DFT results

Mo₄SSe₄Te₃ (P3m1, No. 156), ε_biax = +1% in the (0001) plane by r²SCAN+rVV10 -> lowest optical-branch frequency at the BZ center (negative for an imaginary mode) 16.09 cm-1
Hg3S2Se (Cm) by DFT-r2SCAN (remark: doubtful) -> E_f -0.20 eV per atom